Simulation summary

We ran r2SCAN molecular dynamics on the recoil ejection of Mo from the surface of initially bare Mo(110), then modified (added S: 4.8 per nm²) (kick along the outward normal to the Mo atom, which has 10 Mo-Mo and 1 Mo-S bonds to the surface and lies 1.83 Å below the highest atom, 0.84 nm² cell at 0 K, one trajectory after a recoil of 7.765 eV) and found that its magnetic moment within the Mo's atomic spheres (at 129.74 fs) is 4.29 μB, its magnetic moment within the Mo's atomic spheres (at 163.71 fs) is 4.40 μB, its magnetic moment within the Mo's atomic spheres (at 206.18 fs) is 4.48 μB, its magnetic moment within the Mo's atomic spheres (at 261.39 fs) is 4.53 μB and its magnetic moment within the Mo's atomic spheres (at 329.33 fs) is 4.54 μB.